DFT results

When CsH₂Br₃ (C2/c) is calculated with r2SCAN+rVV10, the cell volume per atom is 27 Å³/atom.